AuSbSn in F-43m
functional: DFT (PBEsol)
atomic volume: 25.4 Å^3/atom

CuPd in R-3m, in the unit cell of PdAg
functional: r2SCAN meta-GGA
resistivity–mean free path product in the basal plane: 8.026 10⁻¹⁶ Ω m²
c-axis resistivity–mean free path product: 12.59 10⁻¹⁶ Ω m²

SnZnCa₂ in P4/mmm
functional: DFT (PBEsol)
elastic-constant Debye temperature T_D: 266.1 K

TiCoIrAl in Pmmm, on the lattice of TiCoNiAl
functional: r2SCAN meta-GGA
magnetization M: 0.24 μB per atom